| Formula | Space group | Functional | Remark | Result |
|---|---|---|---|---|
| Ca₆IrZn | No. 38 | r2SCAN | metallic, and in good metals electrons carry most of the heat | bulk over shear modulus 1.92; longitudinal sound speed 3.71 km/s; transverse sound speed 2.06 km/s; mean sound speed 2.29 km/s; Debye temperature 216 K; minimum lattice thermal conductivity 0.43 W/(m K) |
| MnFeP₂ | No. 11 | r2SCAN | - | states at the Fermi level 0.30 per eV per atom |
| Ca4Ru2O9 | P21/c | HSE06 | - | calculated least direct gap 2.59 eV |
| RaSr5O6 | C2/m | r2SCAN | - | hole mass (along [10−1]) 0.41 m_e; hole mass (along [101]) 16 m_e |
| MgV₅O₁₂ | No. 1 | r2SCAN+U | - | elastic constant (C45) 3.0 GPa; elastic constant (C46) 3.9 GPa; elastic constant (C56) 3.3 GPa |
| VNiAs | No. 189 | r2SCAN | - | elastic constant (C11) 255 GPa; elastic constant (C12) 101 GPa; elastic constant (C13) 113 GPa; elastic constant (C33) 240 GPa; elastic constant (C44) 84.4 GPa |
| Zr₂MnAl₃ | No. 166 | r2SCAN | - | mean Bader charge (Zr) 1.06 e; mean Bader charge (Mn) -0.96 e; mean Bader charge (Al) -0.38 e |
| BaCaPt₈B₂ | No. 191 | r2SCAN | metallic, and in good metals electrons carry most of the heat | bulk over shear modulus 3.38; longitudinal sound speed 4.04 km/s; transverse sound speed 1.86 km/s; mean sound speed 2.10 km/s; Debye temperature 244 K; minimum lattice thermal conductivity 0.66 W/(m K) |
| K2Sc2Bi2Se | I4/mmm | HSE06 | - | calculated band gap 0.0 eV |
| CuSnAsS₄ | No. 74 | r2SCAN | - | volume 20 Å³/atom |
| Mo₂Fe | No. 140 | r2SCAN | - | largest spin moment within a sphere 1.48 μB |
| Bi2MgPtO6 | P21/c | r2SCAN | - | electrons per atom (filled shells, Bi 6s) 1.8; band centre from the valence band top (filled shells, Bi 6s) -8.95 eV; electrons per atom (filled shells, Bi 6p) 1.3; band centre from the valence band top (filled shells, Bi 6p) -4.21 eV; electrons per atom (filled shells, Pt 5d) 7.6; band centre from the valence band top (filled shells, Pt 5d) -3.97 eV |